PbGeCSi (#156), -3.6% biaxial strain in the (0001) plane
functional: DFT-PBEsol
a: 3.681 Å
lattice parameter c: 12.73 Å
density ρ: 7.115 g/cc
average nearest-neighbor distance: 2.188 Å
d_min(C–first shell): 1.868 Å
longest center-to-vertex distance in the C coordination polyhedron: 2.271 Å

Fe3Ga (Fm-3m), on the lattice of Fe3Si
functional: MS2
magnetic moment: 1.48 μB/atom

Ga₃InTe₄ (#156), -0.75% uniaxial strain along [1-100]
functional: rVV10
energy relative to the unstrained structure: 0.297 meV per atom
σ_uniaxial (tensile > 0): -0.392 GPa

BaB2S4 (Cc)
functional: HSE06@PBE
calculated electronic band gap: 3.61 eV

ReMo₂WS₈ (#25), +1.5% uniaxial strain along [001], other dimensions held
functional: optB88-vdW
calculated electronic band gap: 0.00 eV

NiAs-type MoN (P63/mmc), -1.5% uniaxial strain along [1-100]
functional: DFT-PBE
DOS within ~0.2 eV of EF: 0.487 states/eV per atom
mean Fermi velocity ⟨vF⟩: 6.729 10⁵ m/s
energy relative to the unstrained structure: 3.397 meV per atom
σ_uniaxial (tensile > 0): -7.342 GPa

TiNaSSe (#25), +3% biaxial strain in the (001) plane
functional: DFT (LDA)
DOS within ~0.2 eV of EF: 0.776 states/eV per atom
spin polarization ratio near the Fermi energy: 61.10 %
maximum spin magnetic moment on a single atom: 0.739 μ_B
energy relative to the unstrained structure: 4.503 meV per atom
mean in-plane stress σ∥ (positive = tensile): 1.124 GPa

PbSn₂SeTe₂ (#156)
functional: PBE0@PBE
calculated electronic band gap: 0.93 eV

Ti2PdAg (Pmm2)
functional: DFT-PBEsol
remark: doubtful
magnetic moment: 0.05 μB/atom

zincblende aluminum phosphide (#216)
functional: DFT-PBEsol
volume per atom: 20.5 Å³/atom

NbCo2Al (P4/mmm)
functional: DFT (LDA)
DOS within ~0.2 eV of EF: 0.757 states/eV per atom
mean Fermi velocity ⟨vF⟩: 3.730 10⁵ m/s

Al₂GaInN₄ (#6)
functional: PET-MAD-S 1.6 (machine-learned potential)
enthalpy of formation: -0.98 eV/atom

diamond-cubic germanium (#227)
functional: DFT (LDA)
VRH Poisson's ratio: 0.197
empirical-model Hv: 8.359 GPa
longitudinal wave velocity of the polycrystalline aggregate: 5.156 km/s
polycrystalline shear wave velocity: 3.167 km/s
θD from the mean sound velocity: 372.2 K
measured: Poisson's ratio 0.27 (298 K), microindentation hardness 800 kgf/mm² (single crystal), longitudinal speed of sound 5400 m/s, or 5.4 km/s, transverse speed of sound 3.18 km/s (298 K, quasi-isotropic), Debye temperature 375 K (0 K, from elastic constants)

In2Al5As7 (I-4m2), -3% biaxial strain in the (110) plane
functional: DFT-PBEsol
electron band mass: 0.27 m_e

NaAg (Fd-3m)
functional: SevenNet-l3i5 (machine-learned potential)
volume per atom: 22.0 Å³/atom

CdMnSeTe (R3m), -1% uniaxial strain along [0001]
functional: DFT-PBEsol
remark: not the ground state
mean strain normal to the load axis: 0.292 %

NiPdSi2 (P21/m)
functional: DFT (LDA)
DOS within ~0.2 eV of EF: 0.300 states/eV per atom

V₂AgLaO₆ (#123), at 8 GPa
functional: DFT-PBE
magnetic moment: 0.13 μB/atom

rocksalt strontium telluride (#225), +2% uniaxial strain along [111]
functional: DFT-PBE
a: 6.742 Å
density ρ: 4.666 g/cc
average nearest-neighbor distance: 3.371 Å
d_min(Sr–first shell): 3.371 Å
longest center-to-vertex distance in the Sr coordination polyhedron: 3.371 Å
mean strain normal to the load axis: -0.587 %
measured: unstrained SrTe (rock salt, Fm-3m): a = 6.65 Å; unstrained SrTe (rock-salt, Fm-3m): density 4.83 g/cm³

strontium titanate (#99)
functional: DFT-HSE06
calculated electronic band gap: 3.34 eV
measured: SrTiO3 (cubic perovskite): band gap 3.25 eV (indirect)

normal spinel Mg2SnO4 (Fd-3m)
functional: rigid-ion Morse (force field)
lowest ω_opt(Γ) (< 0 if imaginary): 138.6 cm^-1

Ca₂SSe (#187)
functional: PBE0@PBE
calculated minimum direct band gap: 4.378 eV

SiSn (#186)
functional: DFT-HSE06
calculated minimum direct band gap: 0.788 eV

wurtzite SiGe (P63mc)
functional: DFT (LDA)
volume per atom: 21.1 Å³/atom

GaInP₂ (#156)
functional: DFT-PBE
volume per atom: 23.6 Å³/atom

MoW₂N₃ (#38), +3% biaxial strain in the (010) plane
functional: DFT-PBE
remark: doubtful
energy relative to the unstrained structure: 40.28 meV per atom

NiSb (F-43m)
functional: LAK
remark: doubtful: it includes the strain energy of another functional's geometry
relative energy E_rel (reference: P63/mmc structure): 375.6 meV per atom

ScYAlN3 (P3m1)
functional: DFT-PBE
hole effective mass mh* harmonically averaged over directions: 2.152 m_e

Al₁₁W₂Ti₃ (#99)
functional: PET-MAD-S 1.6 (machine-learned potential)
second-order elastic constant C44: 88.77 GPa
VRH Poisson's ratio: 0.290

Bi₂MnS₄, 2D form, -1% biaxial strain in its plane
functional: DFT-PBEsol
electron affinity: 4.68 eV

stishovite (silica) (#136)
functional: DFT (LDA)
remark: doubtful: it includes the strain energy of another functional's geometry
enthalpy of formation: -3.31 eV/atom
measured: formation enthalpy -874.4 kJ/mol, or -3.0207 eV/atom (stishovite, 298 K)

HgCdSSe (#160), +0.8% uniaxial strain along [0001]
functional: DFT-PBEsol
energy relative to the unstrained structure: 0.334 meV per atom
σ_uniaxial (tensile > 0): 0.502 GPa